Task: estimate the GGA-PBE result for rhombohedral ordered Mg0.5Zn0.5O (R-3m) (ε_biax = +1.5% in the (0001) plane, all other strains zero).
Answer: average nearest-neighbor distance 2.158 Å, shortest Mg nearest-neighbour distance 2.147 Å and largest Mg–ligand distance in the first coordination shell 2.147 Å

Q: What does GGA-PBE give for an ultrathin sheet of SnPtS4 (both in-plane lattice constants changed by +1%)?
A: The average nearest-neighbor distance is 2.447 Å, the thickness d from the bottommost to the topmost atom is 2.779 Å, the shortest S nearest-neighbour distance is 2.413 Å and the largest S–ligand distance in the first coordination shell is 2.598 Å.

Task: estimate the PBE+D3(BJ) result for hexagonal NbPCl (P-6m2) (in the NbPBr lattice).
Answer: average nearest-neighbor distance 2.514 Å and average Cl-site bond length (3 nearest neighbors) 2.574 Å

Q: What does GGA-PBE give for monoclinic Ir2CoNiSi4 (Pm) (applied [001]–[010] shear of +3.6%)?
A: The average nearest-neighbor distance is 2.344 Å, the shortest Si nearest-neighbour distance is 2.299 Å and the largest Si–ligand distance in the first coordination shell is 2.809 Å.

Task: estimate the rev-vdW-DF2 result for trigonal ordered Sn0.5Ge0.5S2 (P-3m1) (applied [11-20]–[0001] shear of +1.12%).
Answer: average nearest-neighbor distance 2.513 Å, shortest S nearest-neighbour distance 2.468 Å and largest S–ligand distance in the first coordination shell 2.563 Å

Q: What does GGA-PBEsol give for cubic LiAg2Ge (Fm-3m) (in the LiPd2Ge lattice)?
A: The average nearest-neighbor distance is 2.597 Å and the average Ag-site bond length (8 nearest neighbors) is 2.597 Å.

Q: What does GGA-PBE give for monoclinic NiFe (P2/m) (applied [100]–[010] shear of +0.75%)?
A: The average nearest-neighbor distance is 2.492 Å, the shortest Ni nearest-neighbour distance is 2.487 Å and the largest Ni–ligand distance in the first coordination shell is 2.561 Å.

Task: estimate the GGA-PBEsol result for tetragonal BaSrIrO4 (I4mm) (applied [110]–[001] shear of +1.5%).
Answer: average nearest-neighbor distance 2.152 Å, shortest Ba nearest-neighbour distance 2.505 Å and largest Ba–ligand distance in the first coordination shell 2.852 Å

Q: What does GGA-PBEsol give for orthorhombic HfZr4CN4 (Imm2) (applied [100]–[001] shear of +0.75%)?
A: The average nearest-neighbor distance is 2.259 Å, the shortest Hf nearest-neighbour distance is 2.231 Å and the largest Hf–ligand distance in the first coordination shell is 2.282 Å.

Task: estimate the GGA-PBE result for tetragonal BaPbSn2O6 (P4/mmm) (ε_biax = +1.6% in the (001) plane, all other strains zero).
Answer: average nearest-neighbor distance 2.264 Å, shortest Sn nearest-neighbour distance 2.053 Å and largest Sn–ligand distance in the first coordination shell 2.113 Å

Task: estimate the GGA-PBEsol result for orthorhombic In3P2Sb (Imm2) (applied [010]–[100] shear of +6.75%).
Answer: average nearest-neighbor distance 2.589 Å, shortest P nearest-neighbour distance 2.551 Å and largest P–ligand distance in the first coordination shell 2.583 Å

Q: What does r²SCAN give for Ni3PtSi4 (Pm) (+2.4% uniaxial strain along [001], other dimensions held)?
A: The average nearest-neighbor distance is 2.316 Å, the shortest Si nearest-neighbour distance is 2.255 Å and the largest Si–ligand distance in the first coordination shell is 2.772 Å.

Q: What does GGA-PBEsol give for orthorhombic Ti2SnGeO8 (Cmm2) (in the Si2SnGeO8 lattice)?
A: The average nearest-neighbor distance is 1.841 Å and the average Ti-site bond length (6 nearest neighbors) is 1.880 Å.

Task: estimate the GGA-PBE result for FeTaS4 (Cmmm) (+1% biaxial strain in the (001) plane, other dimensions held).
Answer: average nearest-neighbor distance 2.331 Å, shortest S nearest-neighbour distance 2.252 Å and largest S–ligand distance in the first coordination shell 2.505 Å

Task: estimate the r²SCAN result for orthorhombic YAlO3 (yttrium orthoaluminate) (Imma) (-2.25% [100] uniaxial strain, lateral dimensions fixed).
Answer: average nearest-neighbor distance 1.942 Å, shortest Al nearest-neighbour distance 1.859 Å and largest Al–ligand distance in the first coordination shell 1.907 Å

Q: What does r²SCAN give for monoclinic ScCu2InO4 (C2/m) (ε_biax = +3% in the (010) plane, all other strains zero)?
A: The average nearest-neighbor distance is 1.956 Å, the shortest In nearest-neighbour distance is 2.208 Å and the largest In–ligand distance in the first coordination shell is 2.267 Å.

Task: estimate the GGA-PBEsol result for an ultrathin sheet of CrTaS4 (remark: not the ground state).
Answer: average nearest-neighbor distance 2.369 Å, thickness d from the bottommost to the topmost atom 2.967 Å, lattice constant a 3.347 Å, unit-cell parameter b 5.643 Å and average S-site bond length (3 nearest neighbors) 2.398 Å

Q: What does GGA-PBE give for orthorhombic Rb2S3 (rubidium trisulfide) (Cmc21) (in the Cs2S3 lattice)?
A: The average nearest-neighbor distance is 2.611 Å and the mean distance between the Rb site and its first-shell neighbors is 3.626 Å.

Q: What does GGA-PBE give for rhombohedral ordered Sc0.5In0.5N (R-3m) (ε_biax = +1% in the (0001) plane, all other strains zero)?
A: The average nearest-neighbor distance is 2.308 Å, the shortest Sc nearest-neighbour distance is 2.276 Å and the largest Sc–ligand distance in the first coordination shell is 2.308 Å.

Q: What does PBE+D3(BJ) give for an ultrathin sheet of ordered HfS0.5Se1.5?
A: The average nearest-neighbor distance is 2.607 Å, the thickness d from the bottommost to the topmost atom is 9.203 Å, the lattice constant a is 3.698 Å, the unit-cell parameter b is 6.399 Å and the average Hf-site bond length (6 nearest neighbors) is 2.641 Å.

Q: What does GGA-PBE give for SrHfO3 (Imma) (+3% biaxial strain in the (001) plane, other dimensions held)?
A: The average nearest-neighbor distance is 2.223 Å, the shortest O nearest-neighbour distance is 2.124 Å and the largest O–ligand distance in the first coordination shell is 2.151 Å.

Task: estimate the GGA-PBEsol result for hexagonal Ti3Fe3Sn2 (P-6m2) (in the Mn3Fe3Sn2 lattice).
Answer: average nearest-neighbor distance 2.564 Å and average Ti-site bond length (12 nearest neighbors) 2.645 Å

Q: What does rev-vdW-DF2 give for ZnSnCd2O4 (I4mm) (on the lattice of ZnSnGe2O4)?
A: The average nearest-neighbor distance is 2.060 Å and the average Cd-site bond length (4 nearest neighbors) is 2.224 Å.

Task: estimate the GGA-PBEsol result for triclinic Ge5Si7 (P1) (in the Sn5Si7 lattice).
Answer: average nearest-neighbor distance 2.523 Å and average Ge-site bond length (4 nearest neighbors) 2.570 Å

Q: What does GGA-PBE give for BiFeO3 (R3c) (on the lattice of BiNiO3)?
A: The average nearest-neighbor distance is 2.047 Å and the average Fe-site bond length (6 nearest neighbors) is 1.981 Å.

Q: What does GGA-PBEsol give for an ultrathin sheet of LiBr (lithium bromide) (both in-plane lattice constants changed by +3.2%)?
A: The average nearest-neighbor distance is 2.582 Å, the thickness d from the bottommost to the topmost atom is 2.998 Å, the shortest Li nearest-neighbour distance is 2.582 Å and the largest Li–ligand distance in the first coordination shell is 2.584 Å.

Q: What does GGA-PBEsol give for monoclinic ordered Hf0.4Zr0.6N (C2/m) (applied [001]–[010] shear of +1.5%)?
A: The average nearest-neighbor distance is 2.234 Å, the shortest N nearest-neighbour distance is 2.214 Å and the largest N–ligand distance in the first coordination shell is 2.313 Å.

Q: What does GGA-PBEsol give for an ultrathin sheet of Nb4SiSe4 (in the Nb4SiTe4 lattice)?
A: The average nearest-neighbor distance is 2.584 Å, the thickness d from the bottommost to the topmost atom is 6.798 Å and the average Se-site bond length (4 nearest neighbors) is 2.700 Å.

Task: estimate the GGA-PBE result for tetragonal La2CrO6 (I-42m) (ε_biax = -1.5% in the (001) plane, all other strains zero).
Answer: average nearest-neighbor distance 1.987 Å, shortest La nearest-neighbour distance 2.410 Å and largest La–ligand distance in the first coordination shell 2.433 Å

Task: estimate the GGA-PBEsol result for trigonal GaSc2BN4 (P3m1) (in the GaAl2BN4 lattice).
Answer: average nearest-neighbor distance 1.741 Å and average Sc-site bond length (4 nearest neighbors) 1.928 Å

Task: estimate the r²SCAN result for MgZn3O4 (Cc) (-3% biaxial strain in the (001) plane, other dimensions held).
Answer: average nearest-neighbor distance 1.929 Å, shortest O nearest-neighbour distance 1.918 Å and largest O–ligand distance in the first coordination shell 1.959 Å

Q: What does GGA-PBEsol give for orthorhombic BaPbTi2O6 (Pmm2) (in the BaPbSn2O6 lattice)?
A: The average nearest-neighbor distance is 2.067 Å and the average Ti-site bond length (6 nearest neighbors) is 2.069 Å.